Simulation summary

Crystal & Symmetry & Method & Magnetic moment [μB per atom] \\
\hline
Zr4ICl3 & Pm & optB86b-vdW & 0.00 \\
orthorhombic MoNi6Si & #65 & DFT (r2SCAN) & 0.00 \\
orthorhombic Ba2Bi2O5 & #31 & r2SCAN+rVV10 & 0.00 \\
monoclinic PuNiSi3 & #10 & DFT (r2SCAN) & 0.00 \\
cubic ScIrAs & #216 & DFT-PBE & 0.00 \\
perovskite CaPbO3 & - & DFT (r2SCAN) & 0.00 \\
NbGa2 & Pnma & DFT (r2SCAN) & 0.00 \\
hexagonal Ba2Pt2H & #187 & DFT (r2SCAN) & 0.00 \\
monoclinic Rb2Zn3O4 & #15 & DFT (r2SCAN) & 0.00 \\
Th2Pd & I4/mcm & DFT-PBE & 0.00 \\
hexagonal LaPtPb & #189 & r2SCAN+rVV10 & 0.00 \\
orthorhombic ScCuSn & #62 & DFT-PBEsol & 0.00 \\
KBi2F7 & R-3m & DFT (r2SCAN) & 0.00 \\
YbC6 & P63/mmc & r2SCAN+rVV10 & 0.00 \\
tetragonal LaThPbSb & #123 & DFT (r2SCAN) & 0.00 \\
rhombohedral TaS2 & #166 & rev-vdW-DF2 & 0.00 \\
orthorhombic Tl3SeBr & #62 & HSE06+D3 & 0.00 \\
orthorhombic K3FeO4 & #42 & r2SCAN+U & 0.00 \\
orthorhombic Na2ZnF4 & #61 & DFT (r2SCAN) & 0.00 \\
hexagonal KIrB & #194 & DFT (r2SCAN) & 0.00 \\
δ3-MoN & - & DFT (r2SCAN) & 0.00 \\
Sr2NiO4 & I4/mmm & r2SCAN+U & 0.00 \\
Y2ScAlO6 & P21/c & DFT (r2SCAN) & 0.00 \\
ZrIrCuSn & F-43m & r2SCANh & 0.00 \\